PBE0-D3(BJ) predicts that the gas-phase reaction ReF6 → ReF5 + F (remark: spin-orbit coupling is treated only roughly) has a length of the Re-F bond to the dissociating ligand before dissociation of 1.828 angstrom, a Wiberg-Mayer bond order to the leaving group (total) of 0.79, a relaxed force constant of the dissociating bond of 263 N/m, a total Bader charge of the departing ligand in the reactant complex of -0.56 e and an electronic bond dissociation energy without fragment relaxation of 427 kJ mol⁻¹.